Calculated properties

compound & symmetry & case & theory & remark & log10 of the fluorine solubility (atoms per host atom) at 100 °C & log10 of the fluorine solubility (atoms per host atom) at 400 °C & log10 of the fluorine solubility (atoms per host atom) at 800 °C \\
\hline
WSi2 & I4/mmm & F_i, at 1 bar F2, assuming no compound formation & r2SCAN & not checked against measurements & -42.9 & -25.6 & -17.5 \\